r²SCAN gives Na₆MnS₄ (P6₃mc) a maximum spin moment within an atomic sphere of 4.12 μ_B and a stabilization energy of the best altermagnetic state over the best competing magnetic state of -1.1 meV per magnetic atom. r²SCAN gives La₂Co₂Ga (Immm) a maximum spin moment within an atomic sphere of 1.20 μ_B.